Calculated properties

## AgBiO2 (R-3m), +1% biaxial strain in the (0001) plane
PBE+D3(BJ) results
energy difference ΔE with respect to the unstrained lattice: 1.179 meV/atom
direction-averaged in-plane stress σ_ip (positive for tension): 1.001 GPa

## ordered In0.25Ga0.75P (Cm, monoclinic), +3.6% biaxial strain parallel to (100)
PET-MAD-S 1.6 (machine-learned potential) results
energy difference ΔE with respect to the unstrained lattice: 27.24 meV/atom
direction-averaged in-plane stress σ_ip (positive for tension): 5.393 GPa

## cubic perovskite CoSrO3 (Pm-3m, cubic), +1% biaxial strain parallel to (111)
SevenNet-l3i5 (machine-learned potential) results
energy difference ΔE with respect to the unstrained lattice: 1.460 meV/atom
direction-averaged in-plane stress σ_ip (positive for tension): 2.014 GPa

## ordered Mg0.5Zn0.5O (P-6m2, hexagonal), -1.5% (10-10) biaxial strain, out-of-plane dimension fixed
WC results
energy difference ΔE with respect to the unstrained lattice: 4.846 meV/atom
direction-averaged in-plane stress σ_ip (positive for tension): -5.118 GPa

## ordered MgS0.25Se0.25Te0.5 (P-42m, tetragonal), -1% biaxial strain parallel to (001)
LDA results
energy difference ΔE with respect to the unstrained lattice: 0.718 meV/atom
direction-averaged in-plane stress σ_ip (positive for tension): -0.403 GPa

## CsCuBr3 (C2221), -1.5% biaxial strain in the (010) plane, other dimensions held
r2SCAN results
energy difference ΔE with respect to the unstrained lattice: 1.690 meV/atom
direction-averaged in-plane stress σ_ip (positive for tension): -0.522 GPa

## Pb5Mg3S7Se (R3m, rhombohedral), -0.8% biaxial strain parallel to (0001)
r2SCAN results
energy difference ΔE with respect to the unstrained lattice: 1.035 meV/atom
direction-averaged in-plane stress σ_ip (positive for tension): -0.832 GPa

## ordered Hf0.25Zr0.75N (R-3m, rhombohedral), ε = -2.25% along [0001], all other strain components zero
PET-OMat-S (machine-learned potential) results
energy difference ΔE with respect to the unstrained lattice: 7.200 meV/atom
longitudinal stress in uniaxial tension (+) or compression (−): -8.742 GPa

## ordered AlP0.5As0.5 (P3m1, trigonal), -1.5% biaxial strain parallel to (11-20)
SevenNet-0 (machine-learned potential) results
energy difference ΔE with respect to the unstrained lattice: 4.167 meV/atom
direction-averaged in-plane stress σ_ip (positive for tension): -1.993 GPa

## TiTa2NbC4 (Cmmm), +6.75% shear strain between [100] and [001]
PET-OMat-S (machine-learned potential) results
energy difference ΔE with respect to the unstrained lattice: 37.69 meV/atom
tangential stress: 16.49 GPa

## ordered MnHg0.5Cd0.5 (Fm-3m, cubic), ε = +2.4% along [111], all other strain components zero
PBE results
remark: doubtful
energy difference ΔE with respect to the unstrained lattice: 4.494 meV/atom

## Nb2CN (P4/nmm, tetragonal), -1.6% uniaxial strain parallel to [001]
PBE results
remark: doubtful
energy difference ΔE with respect to the unstrained lattice: 5.862 meV/atom

## Ni3Pb2S2 (R-3m), +2% biaxial strain in the (0001) plane
PET-OMat-S (machine-learned potential) results
energy difference ΔE with respect to the unstrained lattice: 4.198 meV/atom
direction-averaged in-plane stress σ_ip (positive for tension): 1.784 GPa

## Cd2STe (P3m1), +0.5% uniaxial strain along [11-20]
PET-OMAD-S+D3(BJ) (machine-learned potential) results
energy difference ΔE with respect to the unstrained lattice: 0.084 meV/atom
longitudinal stress in uniaxial tension (+) or compression (−): 0.196 GPa

## Mo2WTa (P2/m, monoclinic), -2% biaxial strain parallel to (001)
SevenNet-l3i5 (machine-learned potential) results
energy difference ΔE with respect to the unstrained lattice: 13.25 meV/atom
direction-averaged in-plane stress σ_ip (positive for tension): -6.515 GPa

## CoMnAs (P4/nmm, tetragonal), +1% biaxial strain parallel to (001)
MACE-MPA-0 (machine-learned potential) results
energy difference ΔE with respect to the unstrained lattice: 1.460 meV/atom
direction-averaged in-plane stress σ_ip (positive for tension): 1.674 GPa